DFT results

## cubic NiPt$_{7}$ [Fm$\bar{3}$m]
r²SCAN results
lattice constant a: 7.801 Å